DFT results

Compound & Symmetry & System & Method & Result & experiment \\
\hline
MgAu4Zn2Al & R-3m, rhombohedral & - & r2SCAN meta-GGA & lattice parameter along the a axis 4.503 Å; c lattice constant 22.07 Å; theoretical density 12.47 g cm⁻³; average nearest-neighbor distance 2.694 Å; minimum distance between any two atoms 2.638 Å & - \\
CaH2 & Fm-3m, cubic & - & HSE06 hybrid DFT & lattice parameter along the a axis 5.426 Å; theoretical density 1.750 g cm⁻³; average nearest-neighbor distance 2.349 Å; average distance between H and its 4 nearest neighbours 2.349 Å & CaH2 (orthorhombic, Pnma): density = 1.9 g/cm³ (calculated from unit cell) \\
HfTi5N5 & C2/m, monoclinic & W_Hf, 1 in 4 & r2SCAN meta-GGA & lattice parameter along the a axis 9.549 Å; cell parameter along the b axis 4.303 Å; c lattice constant 6.027 Å; mean dopant-site bond length (CN = 6) 2.140 Å; lattice volume change on a per-atom basis -0.997 % & - \\
Zn4STe3 & Cm, monoclinic & Al_Zn (site 4 of 4), 12.5% Al & r2SCAN meta-GGA & lattice parameter along the a axis 13.81 Å; cell parameter along the b axis 4.277 Å; c lattice constant 7.338 Å; mean dopant-site bond length (CN = 4) 2.584 Å; lattice volume change on a per-atom basis 2.106 % & - \\
CoNi3CuAl5 & P4mm & Zn substituting for Ni (site 1 of 3), 1 in 12 & DFT (PBEsol) & lattice parameter along the a axis 2.863 Å; c lattice constant 14.61 Å; mean dopant-site bond length (CN = 8) 2.567 Å; lattice volume change on a per-atom basis 1.006 % & - \\
Ta2CS2 & - & Nb substituting for Ta in a sheet, 1 in 14 & r2SCAN meta-GGA & lattice parameter along the a axis 3.287 Å; height difference Δz between the highest and lowest atoms 5.578 Å; mean dopant-site bond length (CN = 6) 2.377 Å; change in the in-plane area per atom 0.037 % & - \\
Pd5Si & Cmcm, orthorhombic & Pb_Si, 1 in 6 & r2SCAN meta-GGA & lattice parameter along the a axis 2.936 Å; cell parameter along the b axis 15.77 Å; c lattice constant 7.758 Å; mean dopant-site bond length (CN = 8) 2.682 Å; lattice volume change on a per-atom basis 2.535 % & - \\
La2Ir2Cu & Immm & - & r2SCAN meta-GGA & lattice parameter along the a axis 4.312 Å; cell parameter along the b axis 5.817 Å; c lattice constant 8.527 Å; theoretical density 11.27 g cm⁻³; average nearest-neighbor distance 2.742 Å; minimum distance between any two atoms 2.594 Å & - \\